Calculated properties

bare Ir(111) surface, ordered monolayer of the phosphonic acid C8H19O3P (R-PO(OH)2 → RPO3* + H2, R = octyl), coverage 5.24 molecules nm⁻², 1 per surface cell
functional: optB88-vdW on rev-vdW-DF2 geometries
remark: not checked against measurements; noisy by about 0.05 eV
WF of the uncoated surface: 5.77 eV

w-ZnO with 8.33% In and 4.17% compensating vacancies on the cation sublattice, fully relaxed, single Zn42In4O48 SQS, single domain
functional: r²SCAN+rVV10
remark: this method missed its lab check
d33: 23.8 pm/V
d31: -9.7 pm/V
d15: -13.1 pm/V
d33,f with in-plane substrate clamping, along c: 11.99 pm/V

amorphous Si2N2O surface with NH2, OH and NH densities of 1.7, 3.4 and 3.4 nm⁻², respectively, surface Si atom (bonded to O and 2 N, and to O of the adsorbate; 1.5 Å below the adsorbate-free surface's top heavy atom) beside reacted O2 (split into O (on N) and O (on Si)), areal coverage of 0.85 per square nanometer
functional: r²SCAN+rVV10
remark: one small patch, and a learned potential made the glass; the surface is metastable, as it has a lower form; other products may be lower
bond distance R(Si–O): 1.63 angstrom
minimum bond distance r_min(Si–N): 1.69 angstrom
longest Si-N bond distance: 1.76 angstrom
silicon–oxygen bond distance to the adsorbate: 1.64 angstrom

stibnite antimony trisulfide, ruthenium at an interstitial site (Ru_i)
functional: r²SCAN+rVV10
remark: the spin is unsure; a lower state may be missing
unpaired-spin count for q = +6: 0.0
unpaired-spin count for q = +3: 1
unpaired-spin count for q = +2: 0.0
unpaired-spin count for q = -2: 0.0
unpaired-spin count for q = -4: 0.0
m_loc(Ru), q = +3, PAW-sphere projection: 0.67 Bohr magnetons

reaction Cu(hfac)(cod)(g) + 2 Al(CH3)3(g) → CuAl2(s) + cod(g) + CHCCHCCF2(g) + 2 HCHO(g) + 4 CH3F(g) + 1/2 H2(g), cod: 1,5-cyclooctadiene, hfac: hexafluoroacetylacetonate
functional: ωB97M(2) with measured sublimation enthalpies and rev-vdW-DF2's formation energy of the solid
remark: the same calculation in ωB97M-V missed its lab check
reaction enthalpy ΔH at T = 298 K: 6.78 eV

cubic RuAl (ruthenium aluminide) in Pm-3m, substrate-free layer, 1.12 nm thick, parallel to the (111) plane, 13 atomic layers, Al-terminated on both sides, ordered O adlayer of 6.5 atoms/nm² on the top surface, T = 300 K, transport along [10-1]
functional: PBEsol on rescaled r²SCAN geometries
remark: not checked against measurements
ballistic conductance per unit width at E − EF = -0.2 eV: 12.1 G₀/nm
ballistic conductance per unit width at E − EF = -0.1 eV: 11.5 G₀/nm
ballistic conductance per unit width at E − EF = +0.1 eV: 10.0 G₀/nm
ballistic conductance per unit width at E − EF = +0.2 eV: 8.82 G₀/nm

otherwise H-covered 4H-SiC(000-1) with bilayer steps, reaction SiF4(g) → SiF3* + F* (dissociative adsorption; SiF3 goes to the Si atom and F to the C atom) at an atom of a step's edge and the lower terrace's nearest (bare Si and bare C), 2.62 nm² cell
functional: r²SCAN+rVV10
remark: this method missed its lab check on barriers; a barrierless path may exist; a lower path may exist
surface reaction barrier from the adsorbed reactant, E_act: 1.00 eV
saddle-point energy relative to the separated reactants: 0.68 eV
backward reaction barrier: 1.27 eV
overall activation energy, largest rise from any state to a later one: 1.00 eV

Si (silicon), platinum–arsenic defect pair (Pt_Si–As_Si), N↑ − N↓ equivalent to 0 μB at q = +1 and 1 μB at q = 0
functional: HSE06
remark: such barriers missed their lab check, and real ones can be far lower
activation barrier for capture of an electron at charge +1, Marcus model: 0.35 eV
Marcus barrier for hole capture in charge state 0: 0.44 eV

β-Si3N4(0001) with 6.0 NH2 and 6.0 NH per nm², then modified (NH2 replaced by F: 0.7 per nm²), recoil ejection of SiF from the surface, 1.50 nm² cell, 0 K, initial velocity along the outward normal given to the whole SiF unit, which is anchored by 3 Si-N bonds and whose Si sits 2.32 Å below the top atom
functional: r2SCAN
⟨d(Si-N)⟩ to the surface before the kick: 1.71 angstrom
Si-F bond length within the group before the kick: 1.61 angstrom
sum of Bader charges over the group's atoms prior to recoil: 2.25 e
Bader effective charge of the struck silicon atom before momentum transfer: 3.12 e
average Bader charge on the bonded N neighbours prior to recoil: -2.20 e

polar orthorhombic (Pca21) HfO2 with Sc on 12.5% of the cation sites and compensating vacancies on 3.12% of the O sites, (001) film at -2% biaxial strain, one quasi-random Hf28Sc4O62 cell, uniform polarization reversal with the polar and spacer layers swapping roles
functional: r²SCAN+rVV10
remark: not checked against measurements
ferroelectric switching barrier: 67.2 meV per formula unit
relative energy of the reversed state (initial state = 0, dopants not redistributed): 36.8 meV per formula unit
half of the polarisation reversal 2P_s along the c-axis: 49.0 μC/cm²

monoclinic HfO2 in P21/c, C on O's site next to Sn on Hf's site, on the O site with 3 Hf neighbours at a mean 2.08 Å, net spin 1 μB at charge +3 and 0 μB at charge +2
functional: HISS
remark: it has rearranged away from the named sites; one charge is never the lowest (negative U); this method missed its lab check
(3+/2+) CTL above the VBM: 2.63 eV
(3+/2+) CTL below the CBM: 3.95 eV

bare Ru(0001), band of the twist of CH2 bonded to C and three Ru (mixed with the rock of CH3 bonded to C; 2 modes per cell) at the reacting site after the step ZnEt* → Zn* + Et* (earlier: ZnEt2 dissociates at its bond to Et), 1.0 nm² cell
functional: r²SCAN+rVV10
remark: such values missed their lab check in r2SCAN+rVV10; the product may have lower forms
intensity-weighted harmonic frequency ΣI_iω_i/ΣI_i: 1357 cm-1
harmonic wavenumber ν̃ of the deuterated analogue (D instead of H): 1004 cm-1